We ran B3LYP-D4/C-PCM with 12 explicit outer waters on the monoanion [Ce(C10H12N2O8)(H2O)2]⁻ in water solution (dodecahedral, doublet, ligand bound by 2 amine N and 4 carboxyl O; ligand, in any protonation state: ethylenediaminetetraacetate) and found that its mean Ce–O_carboxyl distance is 2.464 Å, its Ce–N(ligand amine) distance (mean) is 2.780 Å, its ⟨r(Ce–OH2)⟩ is 2.603 Å, its number of hydrogen bonds accepted from the solute by outer-shell water molecules is 3 and its no. of H-bonds accepted from outer H₂O is 11.